We ran r²SCAN on an Sb atom inserted into amorphous La2O3 (q = +2, average of the lowest-energy sites of the cells) (remark: this method missed its lab check; a learned potential made the glass) and found that its distance from Sb to its nearest atom is 1.98 Å.